Computed values

Pt2RhGe (Cmcm) | DFT (r2SCAN) | theoretical density: 14.87 g cm⁻³ | cohesive energy per atom: 5.49 eV per atom | total DOS at the Fermi energy: 0.582 per eV per atom